Experiment gives SnF2 (monoclinic, C2/c) a density of 4.78 g/cm³ (292 K). stannous fluoride (SnF2) in C2/c was studied in HSE06+D3, where its computed least direct gap equals 4.07 eV and its density equals 4.98 g/cm³.
Mg2ZrTiO6 in R3 was studied in r²SCANh, where its computed least direct gap equals 5.28 eV, its density equals 4.36 g/cm³ and its energy above competing phases equals 41 meV/atom.
Within HSE06, UO2(OH)2 in P21/c is found to have a computed least direct gap of 4.65 eV.
VTcBr2Cl4 in Cm was studied in r²SCAN+U+rVV10, where its computed least direct gap equals 1.03 eV.
In the lab, LuBO3 (phase not stated) shows a density of 6.9 g/cm³. Within r²SCANh, lutetium borate (LuBO3) in Cmc2_1 is found to have a computed least direct gap of 4.57 eV, a density of 7.83 g/cm³ and an energy above competing phases of 193 meV/atom.
pyrochlore-type lanthanum zirconate was studied in HSE06, where its computed least direct gap equals 5.60 eV.
Within r²SCAN+U, K2AgCoF6 in P-1 is found to have a computed least direct gap of 0.75 eV.
Li2SiS3 in Cmc2_1 was studied in r²SCAN+rVV10, where its computed least direct gap equals 3.65 eV.